Computed values

crystal, system, method, remark, ΔE_r for forming the adsorbed products from the non-interacting reactants [eV], ΔE_rxn (separated reactants → separated products) [eV]
non-crystalline SiO2 with 4.1 surface OH groups per square nanometer, "reaction [C2H3O2]* + Ta(NMe2)5 → NMe2* + [C2H3O2]Ta(NMe2)4 (Ta(NMe2)5 = pentakis(dimethylamido)tantalum) at a full inhibitor layer of acetic acid (bound by AcOH + OH* → C2H3O2* + H2O; 3.4 per nm²), cell footprint 1.45 nm²", HSE06-D3(BJ)//r²SCAN+rVV10, not checked against measurements; one patch of a glass that a learned potential made; the slab has a lower form, -1.57, -0.74